Calculated properties

full-Heusler HfNi2Sn, substitutional titanium on the hafnium site, sublattice concentration 1/8
functional: r²SCAN
substitutional energy: 0.2 eV

ScNiAl in P31m, substitutional gallium on the aluminum site, sublattice concentration 1/9
functional: r2SCAN+SOC
remark: doubtful: this method may have relaxed the cell to another structure than the given one
substitutional energy: -0.2 eV

Co3CuAl4 in P2/m, substitutional nickel on the copper site, sublattice concentration 1/4
functional: r²SCAN
substitutional energy: -0.5 eV

Pt3Al in Pm-3m, substitutional beryllium on the aluminum site, sublattice concentration 1/8
functional: PET-OMat-S (machine-learned potential)
substitutional energy: 1.6 eV

Ga7P4As3 in Cm, Mg substituting for Ga (site 7 of 7), 1 in 14
functional: r²SCAN
substitutional energy: 0.6 eV

Sr2CuO2Br in R-3m, substitutional tellurium on the bromine site, sublattice concentration 1/4
functional: r2SCAN+D3(BJ)-ATM
substitutional energy: 3.2 eV

Sc3PdO in Cmcm, N substituting for O, 1 in 6
functional: GGA-PBEsol
substitutional energy: 2.2 eV

K2ZnF4 in I4/mmm, O substituting for F (6-fold site), 1 in 20
functional: HSE
substitutional energy: 3.8 eV

Cu9SbAs2S12 in I-42m, substitutional germanium on the arsenic site, sublattice concentration 1/4
functional: PET-OMat-S (machine-learned potential)
substitutional energy: -1.1 eV

orthorhombic palladium diselenide in Pbca, substitutional rhenium on the palladium site, sublattice concentration 1/8
functional: GGA-PBEsol
remark: doubtful: it includes the strain energy of another functional's geometry
substitutional energy: 0.2 eV

1T-titanium diselenide in P-3m1, substitutional silicon on the selenium site, sublattice concentration 1/18
functional: PET-MAD-S 1.6 (machine-learned potential)
remark: doubtful: it includes the strain energy of another functional's geometry
substitutional energy: 3.7 eV

pyrite-type iridium oxide, substitutional cobalt on the iridium site, sublattice concentration 1/16
functional: BEEF-vdW
remark: doubtful: it includes the strain energy of another functional's geometry
substitutional energy: -0.5 eV

Ru2CoAl3 in Fmmm, substitutional platinum on the aluminum site (next to 2 Co and 6 Ru), sublattice concentration 1/12
functional: PET-MAD-S 1.6 (machine-learned potential)
substitutional energy: 2.3 eV

Pt2Te3 in C2/m, substitutional magnesium on the platinum site (next to 3 Pt and 3 Te), sublattice concentration 1/12
functional: PET-MAD-S 1.6 (machine-learned potential)
remark: doubtful: it includes the strain energy of another functional's geometry
substitutional energy: 0.0 eV

B1 zirconium nitride, substitutional rhodium on the zirconium site, sublattice concentration 1/16
functional: GGA-PBEsol
remark: doubtful
substitutional energy: 4.9 eV

L12 Pd3Sn, substitutional rhodium on the palladium site, sublattice concentration 1/24
functional: SOGGA
remark: doubtful: it includes the strain energy of another functional's geometry
substitutional energy: 0.6 eV